DFT results

| crystal | space group | system | experiment | method | remark | result |
|---|---|---|---|---|---|---|
| ordered MgSe$_{0.2}$S$_{0.8}$ | I4/mmm | - | - | HSE06 hybrid DFT | - | computed energy gap 3.52 eV |
| In$_{4}$SbTe$_{3}$ | I4/mmm | - | - | the Boltzmann equation for a metal (r2SCAN, scaled by Ziman's formula, with PBEsol's spin-orbit correction) | - | phonon contribution to the resistivity at 77 K from Ziman's formula with the r2SCAN functional and any spin-orbit coupling (SOC) correction 4.16 μΩ-cm |
| Fe$_{4}$Al$_{3}$ | I4/mmm | (001) surface | - | r2SCAN meta-GGA | - | WF 3.89 eV |
| Fe$_{3}$Sn | P6$_{3}$/mmc | - | ordered moment 2.27 μB (D0_19, for Fe, 77 K), saturation magnetisation 1.48 T (300 K) | OFR2 | - | max. atomic moment 2.41 Bohr magnetons; saturation magnetisation μ_0M_s 1.51 T; absolute value of the spin polarization at E$_{F}$ 7 %; energetic preference for ferromagnetism over the lowest-lying alternative ordering 54 meV per magnetic atom |
| ordered Hf$_{0.5}$Zr$_{0.5}$TiP | I4mm | - | - | r2SCAN meta-GGA | - | G-modulus 94 GPa; Young's modulus (Y) 236 GPa |
| Ge$_{5}$Te$_{6}$ | R$\bar{3}$m | - | - | rev-vdW-DF2 | - | atomic volume 27.4 Å³/atom |
| SnB$_{4}$S$_{7}$ | Pmn2$_{1}$ | - | - | G0W0 with the Wannier-Mott model (from r2SCAN) | with the binding by the Wannier-Mott model | lowest direct exciton energy (G0W0+BSE) 3.44 eV |
| Sr2YO3 | Immm | - | - | phonons alone in r2SCAN, at 300 K | - | r2SCAN electron mean free path at 300 K, including any spin-orbit correction 7.0 nm; intrinsic (phonon-limited) resistivity ρ at 300 K 27.39 μΩ-cm |